compound, space group, case, theory, remark, conduction-band effective mass [m_e], observed
8H-SiC, P63mc, -1.5% biaxial strain in the (0001) plane, PBE, -, 0.38, unstrained SiC (phase not stated): electron mass 0.6 m_e
anti-Ruddlesden–Popper Ca₄As₂O, -, +1% strain applied along the [001] axis, PBE, -, 0.27, -
In₃P₂As, "Imm2, No. 44", -, r2SCAN, -, 0.05, -
Sr₂OBr₂, "Cmmm, No. 65", -, PBEsol, -, 0.41, -
CdZnTe2, P3m1, +1% biaxial strain in the (0001) plane, PBEsol, -, 0.06, -
ordered Ge₀.₁₂₅Si₀.₈₇₅C, "P3m1, No. 156", "+2% strain along [0001], no Poisson relaxation", GFN1-xTB (tight binding), -, 0.60, -
orthorhombic ZnSiN₂, -, external pressure of 5 GPa, PBEsol, -, 0.35, -
Ca₂OF₂, "Cmmm, No. 65", external pressure of 3 GPa, PBEsol, -, 0.64, -
KLaZr₂O₆, "Amm2, No. 38", -, PBE, doubtful, 0.71, -
Hf₂TiSiO₈, "I4̄m2, No. 119", -, RPBE, -, 1.70, -
Y₂GaN₃, "I4/mmm, No. 139", -, r2SCAN, -, 0.31, -
LaYO₃, "P3̄m1, No. 164", -, AM05, -, 1.04, -
CuPt-ordered In₀.₅Ga₀.₅P, -, "under biaxial strain of +1.5% in the (0001) plane, other dimensions fixed", PBE, -, 0.05, "In0.5Ga0.5P (partially ordered, R3m): electron mass 0.08 m_e (film, from linear shift of interface free-electron to acceptor line in GaAs/In0.5Ga0.5P heterostructure, magneto-photoluminescence)"
ZrGe₂O₆, "C222, No. 21", -, r2SCAN, -, 0.79, -
GaTe, -, freestanding sheet, rev-vdW-DF2, -, 0.28, -
MnNiF₄, "Cmmm, No. 65", biaxially strained by -2% in the (001) plane, PBEsol, doubtful, 1.81, -
Pb₂O₃, "P2₁/c, No. 14", -, PBE, doubtful, 1.74, -
ordered W₀.₅Mo₀.₅S₂, "Cm, No. 8", biaxially strained by -3.6% in the (100) plane, GLLB-SC, doubtful, 0.51, -
SrC₂N₂S₂, "C2/c, No. 15", -, r2SCAN, doubtful, 1.63, -
ordered BaZr₀.₅Ti₀.₅O₃, "P4/mmm, No. 123", -, r2SCAN+SOC, doubtful: the result may have an error that comes from the set-up or the analysis, 0.69, -
SnC₃O₈, "C2, No. 5", -, PBEsol, doubtful, 0.69, -
SnHfSi2O8, P3m1, on the lattice of SnGeSi2O8, PBEsol, -, 0.76, -
NaBiO₂, "R3̄m, No. 166", biaxially strained by +1.5% in the (101̄0) plane, PBE, -, 0.34, -
ordered Ga₀.₅Al₀.₅N, "P3m1, No. 156", "under biaxial strain of +1.5% in the (112̄0) plane, other dimensions fixed", PBE, -, 0.21, -
Sr₂CaHf₂O₇, "I4mm, No. 107", external pressure of 1.5 GPa, r2SCAN, -, 0.52, -
AlInGa4P4As2, Cm, +1% biaxial strain in the (100) plane, r2SCAN, doubtful, 0.23, -
ordered GeS₀.₅Se₀.₅, "Amm2, No. 38", -, r2SCAN+rVV10, -, 0.26, -
ordered Sc₀.₃₇₅In₀.₂₅Al₀.₃₇₅N, "Cm, No. 8", "Cm ordered phase, 67% dissimilar pairs", PBEsol, doubtful, 1.20, -
ordered In₀.₂₅Ga₀.₇₅Te₀.₁₂₅Se₀.₈₇₅, "P3m1, No. 156", applied [11̄00]–[0001] shear of +5.4%, LDA, -, 0.07, -
ordered In₀.₆₂₅Ga₀.₁₂₅Al₀.₂₅N, "Cm, No. 8", biaxially strained by -3.6% in the (001) plane, r2SCAN, -, 0.14, -
Zn2SnGeO6, R3, -, PBE, -, 0.18, -
K2NiF4-type Rb₂ZnF₄, -, -, PBEsol, -, 0.48, -